DFT (LDA) predicts that Fe2Pt2Ni (No. 107) has a computed bandgap of 0.00 eV.